Computed values

[r²SCAN+rVV10] N-adsorbed Ge(100) (θ = 6.3 N/nm², clean starting surface: p(2×2), buckled dimers), 1.28 nm² cell (remark: a rebuilt layer, which a real surface needn't reach; from a provisional projection): mean N-Ge ICOHP (added N bonded to 3 Ge, with at least one of those over 0.6 Å above it) = -6.86 eV, mean N-Ge bond order ICOBI (added N bonded to 3 Ge, with at least one of those over 0.6 Å above it) = 0.88